Simulation summary

When interstitial H (charge 0; as H on metal; nearest metals Zn at 1.7 Å, In at 2.3 Å, Zn at 2.5 Å, Ga at 2.6 Å and Ga at 3.2 Å) in amorphous In-Ga-Zn oxide (In:Ga:Zn = 1:3:6) is calculated with HSE06 (remark: not checked against measurements; a learned potential made the glass; the structure isn't a minimum in HSE06), the ΔE vs. mean of neighbouring charge states (positive if this form is never stable, hydride at -1 only) is 2.09 eV.
When an O vacancy (charge +1; the missing O was bonded to 2 In and 1 Ga; nearest metals Ga at 1.7 Å, In at 1.9 Å, In at 2.4 Å, Zn at 3.2 Å and Zn at 3.3 Å) in amorphous InGaZnO₄ quenched at 3 K/ps is calculated with HSE06 (remark: not checked against measurements; a learned potential made the glass), the energy relative to the average of the states with one more and one fewer electron (positive means this form is never stable) is 0.84 eV.